unpassivated Ge(100) with a p(2×2) asymmetric-dimer structure compared to a-SiO2 with 4.1 OH sites per square nanometer, initial uptake of Ge2H6 with no inhibitor, precursor partial pressure 10 Pa | transition-state theory on HSE06-D3(BJ)//r²SCAN+rVV10 (no better than guessing on published processes) (remark: r2SCAN+rVV10 missed its lab check on sticking probabilities; first steps on ideal surfaces, not a film's selectivity; one patch of a glass that a learned potential made; the limits are for a further step that takes 1 s or no time; the slab has a lower form; this approach missed its lab check on selectivity; uptake on bare Ge may be too low) | lower limit of log10 of the uptake rate on bare Ge over that on SiO2 (400 °C) 11.0 | lower limit of log10 of the uptake rate on bare Ge over that on SiO2 (500 °C) 8.2 | lower limit of log10 of the uptake rate on bare Ge over that on SiO2 (600 °C) 6.0 | upper limit of log10 of the uptake rate on bare Ge over that on SiO2 (400 °C) 12.2 | upper limit of log10 of the uptake rate on bare Ge over that on SiO2 (500 °C) 10.9 | upper limit of log10 of the uptake rate on bare Ge over that on SiO2 (600 °C) 9.9